Q: What does r²SCAN give for an In-for-Sn substitution (In_Sn) in Ga2SnTi5 (Fmmm) (1 out of 4)?
A: The substitutional energy is 0.8 eV.

Q: What does PBEsol give for an Ir-for-Pt substitution (Ir_Pt) in Cu3Au-type MnPt3 (4.17% Ir doping)?
A: The cell parameter a is 3.869 angstrom, the average distance from the impurity site to the 12 nearest atoms is 2.718 angstrom and the relative change in volume per atom is -0.354 %.

Q: What does PBEsol+DMFT give for D019 Ti3In (P63/mmc)?
A: The maximum long-time d-shell magnetic moment in the paramagnetic phase is 0.240 Bohr magnetons and the largest instantaneous d-shell magnetic moment is 1.693 Bohr magnetons.

Q: What does r2SCAN+SOC give for a Te-for-As substitution (Te_As) in AsIn4N2Sb (Pmm2) (1 out of 4) (remark: doubtful: it includes the strain energy of another functional's geometry)?
A: The substitutional energy is 0.2 eV.

Q: What does HSE06 give for Ta4CuGa (I422)?
A: The electronic density of states near the Fermi level (within about 0.4 eV) is 0.491 states/eV per atom.

Q: What does HSE06 give for a neutral O interstitial (O_i) in Co2Fe2Ni3Pt (Pmm2) (32-site supercell)?
A: The net spin magnetic moment per cell is 52.28 Bohr magnetons and the maximum site-projected spin moment is 3.484 Bohr magnetons.

Q: What does LDA give for the (110) face of Hf2NiTi (P4/mmm) (8.8 Å thick film)?
A: The WF is 3.4 eV.

Q: What does PBEsol+D3(BJ) give for a neutral native F interstitial (F_i) in F6Na2Sn (P42/mnm) (36-site supercell)?
A: The net spin magnetic moment per cell is 1 Bohr magnetons and the maximum site-projected spin moment is 0.635 Bohr magnetons.